Calculated properties

formula  symmetry  case  theory  remark  result
reconstructed OH-terminated amorphous SiO2 surface with 4.1 HCl/nm² added  -  recoil ejection of SiCl2 from the surface, 24.4 eV of recoil energy imparted along the outward normal to the entire SiCl2 moiety, attached via 2 Si–O bonds with its Si lying 2.29 Å beneath the topmost atom, 1.45 nm² simulation cell, 0 K, single run  r2SCAN molecular dynamics  a learned potential made the glass  ΔPE at 7.84 fs 2.25 eV; ΔPE at 15.82 fs 4.92 eV; ΔPE at 25.54 fs 7.62 eV; ΔPE at 35.95 fs 10.57 eV; ΔPE at 47.95 fs 12.92 eV; ΔPE at 61.45 fs 14.59 eV
NH3* + F* → NH2* + HF* step on the (111) surface of Pt  -  -  rev-vdW-DF2  this method missed its lab check; a lower minimum lies just before the saddle  activation barrier from reactants adsorbed at infinite separation 0.53 eV
the reaction Si2H6* → SiH3SiH2* + H* on Co/Si-terminated CoSi(100) precovered with 13.7 Si per nm²  -  1.17 nm² cell  RPBE//rev-vdW-DF2  -  reverse activation barrier from the separately adsorbed products 1.84 eV; E_a,app (from the gas-phase reactant) 0.79 eV
gas-phase reaction Nb(NH2)Cl4 + NH3 → Nb(NH2)2Cl3 + HCl  -  -  transition-state theory with Eckart tunneling on PBE0-D3(BJ)//ωB97X-D3(BJ)  the same calculation in ωB97M-V missed its lab check on rates; a lower saddle may exist  base-10 logarithm of the limiting high-pressure rate constant k_∞ in cm³ molecule⁻¹ s⁻¹ at 100 °C -20.3; base-10 logarithm of the limiting high-pressure rate constant k_∞ in cm³ molecule⁻¹ s⁻¹ at 200 °C -18.8; base-10 logarithm of the limiting high-pressure rate constant k_∞ in cm³ molecule⁻¹ s⁻¹ at 300 °C -17.8; base-10 logarithm of the limiting high-pressure rate constant k_∞ in cm³ molecule⁻¹ s⁻¹ at 400 °C -17.1
a regular O atom (as a self-trapping site) near the interface of amorphous Al2O3 on amorphous InGaZn4O7  -  5.6 Å into the amorphous InGaZn4O7 from interface 1, at a site bonded to 1 In + 2 Zn, Fermi level at the VBM of amorphous InGaZn4O7  DFT-r2SCAN  one site in one model; not checked against measurements  formation energy from the neutral site as built, charge 0 0.00 eV
surface step Ti(CH3)Cl3* + AlH2* → Ti(CH3)Cl2* + AlH2Cl* on the aluminum-terminated (110) face of Al3Ti  -  -  harmonic transition-state theory on r2SCAN+rVV10//rev-vdW-DF2  the same calculation in rev-vdW-DF2 missed its lab check on barriers; may include the slab's own magnetism  base-10 logarithm of the per-site forward rate constant in s⁻¹ at 200 °C and unit coverages 9.6; base-10 logarithm of the per-site forward rate constant in s⁻¹ at 300 °C and unit coverages 10.2; base-10 logarithm of the per-site forward rate constant in s⁻¹ at 400 °C and unit coverages 10.5; log10(k_rev/s⁻¹) at 300 °C, per site at unit coverages 9.2
rutile GeO2  P4_2/mnm, tetragonal  Co_Ge defect, total magnetic moment 0 μB for q = -1 and 1 μB for q = -2, metastable configuration at q = -2  DFT-r2SCAN  a lower electronic state was found; one charge would lose its carrier to a band; this method missed its lab check  (−1/−2) thermodynamic transition level above the valence band edge 3.30 eV; (−1/−2) thermodynamic transition level below the conduction band edge -0.79 eV
hydroxylated m-HfO2(-111) (2.3 terminal OH, 2.3 bridging OH and 2.3 H2O nm⁻²)  -  reaction O-H* + MoO2Cl2 → O-MoO2Cl* + HCl (first ligand exchange), 1.31 nm² surface cell  HSE06-D3(BJ)//r2SCAN+rVV10  other bonds change too  calculated thin-slab E_g including surface states after reaction and desorption of any gaseous byproduct 3.81 eV; energy of the slab's highest occupied state with respect to vacuum after reaction and desorption of any gaseous byproduct -7.69 eV; position of the reacted slab's lowest empty electronic state relative to E_vac after release of any product gas -3.88 eV